DFT results

- clean Ge(001)-(2×1), reaction PH2C(CH3)3(g) → PH2* + C(CH3)3* (dissociative adsorption; the two halves go to the two atoms of one dimer) at whichever two nearby dimer atoms give the lowest path (bare Ge and bare Ge), 2.56 nm² surface cell: r²SCAN+rVV10 length of the new P-Ge bond in the product 2.35 Å, length of the new C-Ge bond in the product 2.01 Å